formula	space group	case	theory	E_form [eV]
triclinic AuO8RbS2	P-1, #2	neutral interstitial H, 36-atom supercell, referenced to the pure elements	MACE-MPA-0 (machine-learned potential)	-0.9